Simulation summary

Crystal & System & Theory & Remark & Weakest principal silicon-29 hyperfine coupling [MHz] & Middle principal silicon-29 HFC value by magnitude [MHz] & Largest-magnitude principal value of the ²⁹Si hyperfine tensor [MHz] \\
\hline
diamond cubic elemental silicon & substitutional Ni (Ni$_\text{Si}$), charge -2, spin 1, about C3v symmetry, nucleus: Si with 4 Si at 2.34 to 2.36 Å, 3.95 Å from the atom with the most spin, mean of 3 alike & DFT-HSE06 & the isotropic part lacks core polarization & 5.12 & 5.29 & 5.88 \\